DFT results

DFT-HSE06 gives Se substituting for Cl in Na2CoF2Cl2 [C2/m] (1 in 8) (remark: doubtful: the moment doesn't fit the electron count, so bands are partly filled on this k-mesh) a computed largest eigenvalue gap in the neighborhood of the Fermi level of 2.974 eV, a computed E<sub>LUMO</sub> − E<sub>HOMO</sub> of 0.000 eV, a cell spin magnetic moment of 12 Bohr magnetons and a maximum atom-resolved spin moment of 2.705 Bohr magnetons.
DFT-r2SCAN predicts that the (10-11) surface plane of rhombohedral Au<sub>4</sub>Zn intermetallic [#166] (10.0 Å thin film) has a density of states within about 0.2 eV of the Fermi energy of 0.293 states/eV per atom.
SCAN+rVV10 predicts that a thin film exposing the (001) face of magnesium zirconium nitride MgZrN<sub>2</sub> (~11 Å thick ({11-20} of the parent hexagonal lattice), outermost Mg replaced by Cu) (remark: doubtful) has an electron work function of 3.37 eV.
DFT-r2SCAN gives tetragonal hafnium germanate (100) [#125] (10.2 Å thin film) a conduction band minimum below the vacuum level of 3.60 eV.
DFT-r2SCAN gives rhombohedral Ba<sub>2</sub>Pt<sub>6</sub>GeAs [#166] an E<sub>form</sub> of -0.75 eV/atom.
DFT-PBEsol gives the (100) surface of Cs2BaI4 [C2/m] (13.4 Å film) a computed smallest direct gap of 3.650 eV.
DFT-PBEsol gives Sc substituting for Ba (site 2 of 2) in 6H-BaFeO<sub>3</sub> [#194] (site fraction 1/6) (remark: doubtful: the result may have an error that comes from the set-up or the analysis) a ⟨d<sub>NN</sub>⟩ (dopant site, 12-fold coordination) of 2.692 angstrom.
DFT-HSE06 gives a (0001) film of Mg3Bi2 (about 14 Å thick) a computed band gap of 0.73 eV.
DFT-PBEsol gives a thin film exposing the (100) face of PdAg<sub>4</sub>Sn intermetallic (thickness ≈ 9 Å, indices referred to the ordered cell, Ni substituted for the outermost Ag) a density of states within about 0.2 eV of the Fermi energy of 0.640 states/eV per atom.
TM gives the (100) surface of Sr2ZnNAs [P21/m] (13.0 Å film) a conduction band minimum below the vacuum level of 1.71 eV.
DFT-HSE06 gives the (110) surface plane of tetragonal Pt<sub>4</sub>Pd<sub>5</sub>Zn<sub>4</sub> intermetallic [#87] (13.7 Å thin film) an electron work function of 4.95 eV.
DFT-HSE06 predicts that Ti substituting for W in hexagonal WC [P-6m2] (1 in 18) has a density of states within about 0.4 eV of the Fermi energy of 0.182 states/eV per atom.